DFT results

Q: What does HSE06 give for Be(HCO3)2 (space group #15)?
A: The calculated energy band gap is 7.81 eV.

Q: What does HSE06 give for Ta7O13N3 (space group #160)?
A: The calculated energy band gap is 3.58 eV.

Q: What does RPBE give for the (010) surface of Sr2Ca3C3P2 (space group Pnma)?
A: The E_ad of N using RPBE is 0.62 eV.

Q: What does r2SCAN give for BaMo2O5 (space group #10)?
A: The bulk elastic modulus is 193 GPa.

Q: What does r²SCAN+rVV10 give for Np2Te3 (space group #62)?
A: The calculated energy band gap is 0.17 eV.

Q: What does r2SCAN give for the (104) facet of Sc3Cu5 (space group #123)?
A: The work function Φ is 3.75 eV.

Q: What does RPBE give for the (131) facet of Co2NiPt3 (space group #65)?
A: The E_ad of C using RPBE is 2.50 eV.

Q: What does HSE06 give for LiScSe2 (space group #166)?
A: The calculated energy band gap is 2.01 eV.

Q: What does r²SCAN+rVV10 give for ZnGa2Se2S2 (space group C2)?
A: The net magnetization is 0.00 μB/atom.

In the lab, LuRhO3 (Pnma) shows a band gap of 2.2 eV.
Q: What does HSE06 give for LuRhO3 (space group #148)?
A: The calculated min. direct gap is 3.55 eV.

Task: estimate the r²SCAN+rVV10 result for Cs3AuI2 (space group P-3m1).
Answer: E_hull (compound itself excluded from the hull) 20 meV atom⁻¹

Q: What does r²SCAN+rVV10 give for YInTe2 (space group #166)?
A: The net magnetization is 0.00 μB/atom.